Calculated properties

Formula & Theory & Remark & Result \\
\hline
junction between ZnO and Mg0.125Cd0.25Zn0.625O on Cd0.25Zn0.75O(0001) & HSE06+SOC & this method failed a lab check: barrier for holes & VBO (first layer relative to the second layer) -0.0661 eV \\
Lu2Si2O7 (110)/CuBS2 (101) heterointerface & r2SCAN+rVV10 with HSE06 band edges & - & VBO (film relative to the substrate) -3.18 eV; CBO (film relative to the substrate) 0.810 eV \\
Fm-3m Al(100) on Pnma SrZrO3(001), fit 4 & r2SCAN+rVV10 with HSE06 band edges & this method failed a lab check: a barrier's change between two metals on one substrate & Ec − EF at the interface 0.570 eV; EF − Ev at the interface 4.73 eV \\
MgSb2O6 (100) on a SnO2 (100) substrate & r2SCAN+rVV10 & - & work of separation per unit area 3.30 J m-2; shortest interatomic distance across the interface 2.00 Å; interfacial dipole energy 0.00157 eV \\